First-principles data

| crystal | symmetry | system | method | result |
|---|---|---|---|---|
| Cd3Zn3S5Se | #156 | +3% uniaxial strain along [11-20], other dimensions held | PBEsol | mean distance to the nearest neighbour 2.398 Å; shortest distance from Zn to its first shell of neighbours 2.322 Å; longest distance from Zn to its first shell of neighbours 2.474 Å |
| YLuTa2O8 | #5 | +2.4% biaxial strain in the (001) plane, other dimensions held | r²SCAN | mean distance to the nearest neighbour 1.970 Å; shortest distance from Y to its first shell of neighbours 2.332 Å; longest distance from Y to its first shell of neighbours 2.490 Å |
| ZrZn2 | #227 | on the lattice of ZrFe2 | PBE | mean distance to the nearest neighbour 2.627 Å; mean distance from the Zn site to its 6 nearest neighbours 2.484 Å |
| OsRh3B8 | #38 | -2.4% biaxial strain in the (001) plane, other dimensions held | LDA | mean distance to the nearest neighbour 1.867 Å; shortest distance from Os to its first shell of neighbours 2.121 Å; longest distance from Os to its first shell of neighbours 2.213 Å |